Calculated properties

formula & method & remark & energy of a form that breaks surface bonds, relative to the lowest intact form [eV] \\
\hline
TaC(100)-supported Nb_3 cluster (bare support) & r2SCAN+rVV10 & this method missed its lab check; reactions weren't searched for, so a lower one may exist & 0.03 \\